* polar orthorhombic Hf₀.₅Zr₀.₅O₂ (space group 29) with cation-site Cd at 3.12% and compensating O vacancies on 1.56% of the O sublattice, σ = 0, Zr₁₆Hf₁₅CdO₆₃ SQS (one configuration), monodomain, direction 1 = longest axis, direction 3 = +P defined from the fluorite structure: DFT (PBEsol) (remark: not checked against measurements) elastic constant C11 363 GPa, elastic constant C22 369 GPa, elastic constant C33 368 GPa, elastic constant C23 127 GPa, elastic constant C13 118 GPa, elastic constant C12 146 GPa
* reaction SiN(C(CH3)(NCH3))(CH3)* → Me-amd* + Si* on Co/Si-terminated CoSi(100), Me-amd: N,N'-dimethylacetamidinate: harmonic transition-state theory on rev-vdW-DF2 (remark: this method missed its lab check on barriers; no saddle, as the path falls straight to the products) log10(kf/s⁻¹) at 200 °C 12.1, log10(kf/s⁻¹) at 300 °C 12.3, log10(kf/s⁻¹) at 400 °C 12.4, 300 °C reverse rate constant per site at unit coverages, log10(k/s⁻¹) 7.1
* rutile TiO₂–SiO₂ with (101) superlattice ordering, alternating 2 and 2 cation layers, stress-free, space group P21/c: HSE06 on r²SCAN+rVV10 geometries (remark: not checked against measurements) theoretical VBM–CBM gap 3.55 eV
* BCl3 adsorbed on bare β-Si3N4(0001), coverage 0.67 per nm², intact: rev-vdW-DF2//r²SCAN+rVV10 (remark: not checked against measurements; the surface is metastable, as it has a lower form; at best metastable, as a reacted form is lower in r2SCAN+rVV10) binding energy to the surface (negative if bound) -1.62 eV
* OH-bearing a-InGaZnO₄ + 1.7 HCl(ads)/nm² in a rearranged geometry, 1.16 nm² slab cell: r²SCAN+rVV10 (remark: a rebuilt layer, which a real surface needn't reach; one patch of a glass that a learned potential made) vacuum potential energy step change from the unmodified surface, relative to the deep-slab potential 0.41 eV
* a-InZnO (In:Zn = 1:3), Zn atom (neighbours O at 2.01, 2.13, 2.15, 2.26 and 2.34 Å; H at 1.71 Å; nearest metal Zn at 2.82 Å; 1.71 Å from the defect) at interstitial H (charge -1; as H on metal; nearest metals Zn at 1.7 Å, Zn at 1.7 Å, In at 2.6 Å, Zn at 2.8 Å and Zn at 3.0 Å): r2SCAN meta-GGA (remark: such values missed their lab check; a learned potential made the glass; usually not the lowest form at this charge; includes a lasting rearrangement of the glass) ⁶⁷Zn quadrupole coupling C_Q (eQV_zz/h) 14.2 MHz, ηQ 0.56
* gas-phase ligand exchange Pt(acac)2 + Si2H6 → PtH(acac) + CH3C(O)CHC(CH3)OSiH2SiH3, acac: acetylacetonate: r²SCAN-D4//ωB97X-D3(BJ) (remark: not checked against measurements) molar reaction enthalpy ΔrH at T = 298 K 153.1 kJ mol⁻¹
* thermal ALD of Mo on Mo(110) from Mo(PhMe)2, then (CH3)2NNH2, doses: 10 Pa for 2 s then 100 Pa for 10 s, with 5 s purges: a mean-field microkinetic model on rev-vdW-DF2 (worse than guessing on published processes) (remark: this model missed its lab check; the model has no sink for the precursor's carbon, so any that stays limits growth; saturation is unsure, as dense layers rebuild the surface; no growth of Mo, with solid C favoured; that may be false, as this functional puts deposition too far uphill) net Mo growth per cycle at 100 °C 0.00 atoms/nm², net Mo growth per cycle at 200 °C 0.00 atoms/nm², net Mo growth per cycle at 300 °C 0.00 atoms/nm², net Mo growth per cycle at 400 °C 0.00 atoms/nm²
* tetragonal (P42/nmc) phase of ZrO₂ doped with In on 12.5% of cation sites, with 3.12% of the O sites vacant for charge compensation, relaxed lattice parameters and positions (zero stress), one Zr₂₈In₄O₆₂ SQS, no configurational averaging: r²SCAN+rVV10 Q_Bader(In), mean 2.00 e, Q_Bader(Zr), mean 2.69 e, Q_Bader(O), mean -1.34 e
* F_O defect in a-In-Ga-Zn-O with a cation ratio of In:Ga:Zn = 2:1:2, O site originally coordinated by Ga (1.90 Å) and three Zn (2.05, 2.05 and 2.05 Å): HSE06 hybrid DFT (remark: a learned potential made the glass; not checked against measurements; one site in one model; in a larger cell the conduction band may take its electrons; includes a lasting rearrangement of the glass) (1-/1+) defect level below the bottom of the conduction band -1.14 eV
* carbon-doped oxide (SiCOH) with two CH3 for every three Si (amorphous Si₂₇C₁₈O₄₅H₅₄ model), reaction Si-CH3 + H2 → Si-H + CH4 of one molecule with one Si-CH3 bond, scission of one 1.84 Å bond chosen for its low-energy product, with 3 O and 1 C around the attacked silicon and 3 H and 1 Si around the leaving carbon, whose other bonds lie 107°, 112° and 113° from it: PBE0-D3(BJ) on r²SCAN+rVV10 geometries (remark: the glass is a bond-switching model) theoretical band gap at Γ of the host cell before the molecule is added 7.91 eV, theoretical Γ–Γ gap of the periodic cell at the reactant-complex geometry 7.96 eV, theoretical zone-centre energy gap of the cell at the reaction's saddle point 6.33 eV, theoretical Eg (supercell, Γ, product state) 7.95 eV
* a shorted capacitor of wurtzite Al0.67Sc0.33N (0001) between Pt(111) electrodes, 8 cation planes thick, ordered alloy with zigzag chains of the rarer cation, fcc Pt strained to fit the film, single domain, with 1 N added for each outermost cation at its top interface, polarized toward the top interface, planes counted from the interface that the polarization points away from: r²SCAN+rVV10 (remark: not checked against measurements) out-of-plane polar cation–anion displacement δz in cation plane 7 0.50 Å, out-of-plane polar cation–anion displacement δz in cation plane 8 0.52 Å
* Ru (space group P63/mmc), Mg on Ru's site at the top of the slip by 1/3[-12-10] on (10-10): PBEsol on r²SCAN geometries (remark: not checked against measurements) E_seg at the site nearest the fault plane, negative for binding -0.620 eV
* gas-phase dissociation AlCl2(OiPr) → AlCl2 + OiPr: PBE0-D3(BJ)//ωB97X-D3(BJ) (remark: not checked against measurements) bond dissociation energy at 0 K 4.63 eV
* H-covered diamond(111), reaction H* + H* → H2(g) (recombinative desorption) at two neighbouring top atoms (C-H and C-H), A_cell = 0.88 nm²: r²SCAN+rVV10 (remark: this method missed its lab check on barriers; a spin crossing wasn't calculated; a structure isn't fully relaxed) transition-state energy relative to the adsorbed products 0.15 eV
* LaMg₂Ni (space group Cmcm), relaxed using the r2SCAN functional, a the shortest axis and b the longest: HSE06 + Boltzmann transport with a constant mean free path (remark: not checked against measurements) transverse Lorentz-force magnetoresistance Δρ/ρ (mean over three axes, B × MFP = 100 T nm) 3.6 %, transverse Lorentz-force magnetoresistance Δρ/ρ (mean over three axes, B × MFP = 1000 T nm) 86 %, longitudinal orbital MR ratio [ρ(B) − ρ(0)]/ρ(0) at Bℓ = 100 T nm, three-axis mean 1.9 %, longitudinal orbital MR ratio [ρ(B) − ρ(0)]/ρ(0) at Bℓ = 1000 T nm, three-axis mean 33 %
* amorphous InGaZnO_x (In/Ga/Zn molar ratio 1/3/2), H atom (neighbours Zn at 1.57 Å (which has 3 O), Ga at 1.82 Å (4 O); nearest O at 2.39 and 2.48 Å; H at 2.25 Å) at an O vacancy holding two H (charge 0; as two H on metals; the missing O was bonded to 1 Ga and 3 Zn; nearest metals Ga at 1.8 Å, Zn at 2.0 Å, Zn at 2.2 Å, Zn at 2.2 Å and Ga at 3.0 Å): r2SCAN meta-GGA (remark: such values missed their lab check, which had only other elements; a learned potential made the glass) ²H quadrupolar coupling constant (C_Q) 0.092 MHz, ηQ 0.11
* amorphous Al2O3 with 7.2 OH per nm², reaction [C6H6N]* + MoCl5 → Cl* + [C6H6N]MoCl4 at a full inhibitor layer of aniline (bound by aniline + OH* → C6H6N* + H2O; 4.5 per nm²), 1.11 nm² cell: r²SCAN+rVV10 (remark: not checked against measurements; a higher saddle may lie on the way; from a constrained structure, not a true saddle; one patch of a glass that a learned potential made; the constraint may raise the top; the slab has a lower form) ETS relative to the separated reactants 1.71 eV, transition-state energy relative to the adsorbed state 2.35 eV
* MoOCl(ads) on hex. MoSi₂(101̄1) (Si-term.): detailed balance with unit sticking on optB88-vdW//rev-vdW-DF2 (remark: the same calculation in rev-vdW-DF2 missed its lab check on binding energies) log10(k_des/s⁻¹) at 200 °C -37.6, log10(k_des/s⁻¹) at 300 °C -27.7, log10(k_des/s⁻¹) at 400 °C -20.8
* gaseous AlMePh, name: methyl(phenyl)aluminium: binary-encounter-Bethe (BEB) theory on Hartree-Fock orbitals with an ωB97M-V threshold (remark: not checked against measurements) electron-impact ionisation rate coefficient for Maxwellian electrons at kT = 2 eV 1.3e-15 m³/s, electron-impact ionisation rate coefficient for Maxwellian electrons at kT = 3 eV 6.9e-15 m³/s, electron-impact ionisation rate coefficient for Maxwellian electrons at kT = 5 eV 3.4e-14 m³/s, electron-impact ionisation rate coefficient for Maxwellian electrons at kT = 10 eV 1.5e-13 m³/s
* gaseous AgCl(CO), name: carbonylchlorosilver: ωB97M-V without VV10//ωB97X-D3(BJ) (remark: not checked against measurements) mean static electronic polarisability 8.47 Å^3
* gaseous CuC9H20N3 in the saturated vapor over solid Cu2(iPr-guan)2, crystallizing as discrete molecules in C2221, with Z = 2 for the primitive cell: r²SCAN+rVV10//rev-vdW-DF2 (remark: the same calculation in rev-vdW-DF2 missed its lab check on differences between like compounds; melting and decomposition are ignored) vapor mole fraction yi at P_sat = 1 Torr 1.1e-20
* Ir (space group Fm3̄m), Brᵢ migration: RPBE on rescaled r²SCAN geometries (remark: not checked against measurements; the small cell strains the interstitial, raising its energy; the small cell strains the saddle, raising its energy) migration barrier for 3D diffusion without ZPE correction 1.17 eV, 3D diffusion barrier with r2SCAN zero-point correction 1.14 eV
* c-Si, V_Si-C_Si, N↑ − N↓ equivalent to 0 μB at q = 0 and 1 μB at q = -1: DD-r²SCAN + one-dimensional multiphonon theory with HSE06 coupling (remark: the spin is unsure; may be a broken-symmetry spin state; from an extrapolated curve; such values missed their lab check badly, and real capture can be far faster) electron capture cross section by direct multiphonon emission at room temperature for the defect in charge state 0 6.2e-19 cm²
* 4H-SiC (space group P63mc), Cl on C's site next to a vacancy of Si, 4H polytype, charge 0, spin 1/2, on the hexagonal site of C and the quasi-cubic site of Si, about C1 symmetry, nucleus: Cl with 3 Si at 2.26 to 2.28 Å, part of the defect, 3.02 Å from the atom with the most spin: DD-PBE0 on HSE06 geometries ³⁵Cl NQCC 16.5 MHz, ∫(ρ↑ − ρ↓) dV over the atom's Voronoi cell 0.012 electrons
* YNi₂Si₂ (space group I4/mmm), (100) single crystal, transport along [010], fully diffuse surface scattering (p = 0): r²SCAN + a Boltzmann size-effect model (remark: not checked against measurements; its bulk resistivity comes from a calculation that missed its lab check) 295 K resistivity of a 5 nm-thick film 34.5 μΩ cm, 295 K resistivity of a 10 nm-thick film 27.5 μΩ cm, 295 K resistivity of a 20 nm-thick film 24.0 μΩ cm
* free-standing (100) slab of monoclinic (P21/c) HfO₂ with 6 cation layers, 2 O replaced by 2 F apiece on each surface per 27 Å² cell: PBEsol on r²SCAN+rVV10 geometries (remark: not checked against measurements) E_surf (mean of both faces, relative to the crystal and free HF and H2O at 0 K) -0.74 J/m², relative energy (references: monoclinic P21/c bulk, free HF and free H₂O, 0 K) -208.5 meV per cation, reaction energy relative to the bare film per O replaced by 2 F, consuming HF and releasing H₂O (negative if favorable) -2.166 eV, magnitude of the vacuum-level step across the film 0.00 eV
* a-InZnO (In:Zn = 5:1), In atom (bonded to 5 O at 2.07 to 2.23 Å), non-defective cell, melt-quench realization 1: r²SCAN with semicore states (remark: such values missed their lab check, which had only other elements; a learned potential made the glass) ¹¹⁵In NQCC (C_Q) 180 MHz
* vacant Sn site in free-standing monolayer 1T-SnS₂: dielectric-dependent range-separated hybrid r²SCAN (remark: the same atoms are lower as another defect; a charge is only barely stable; such values missed their lab check) (1-/0) defect level above the top of the valence band 2.87 eV, (1-/0) defect level below the bottom of the conduction band 0.71 eV, Fermi-level position of the 0/-1 charge-state transition, with the vacuum level as zero -5.15 eV
* rutile TiO₂, V_O defect, charge +1, spin 1/2, about Cs symmetry, nucleus: Ti with 5 O at 1.75 to 1.98 Å, 2.84 Å from the atom with the most spin: r²SCAN on HSE06 geometries (remark: hardly checked against measurements for such a metal; the defect's images may have set the spin's place; its structure isn't quite that of the measured centre; the orbital term is left out, and may be large; in a test radical the isotropic part was over 25% off the all-electron value) axial component of the ⁴⁷Ti hyperfine tensor, (A∥ − a_iso)/2 -1.02 MHz
* the reaction SiHI* → SiH* + I* on Si-terminated C49-TiSi2(021) (axes a < c < b): RPBE//rev-vdW-DF2 intrinsic activation energy of the surface step, from the adsorbed reactant 0.46 eV
* Rh (space group Fm-3m), in shear on (110) along [001], other stresses relaxed: DFT (PBEsol) (remark: not checked against measurements; in r2SCAN an instability sets in before the peak) critical engineering shear strain at the stress peak 28 %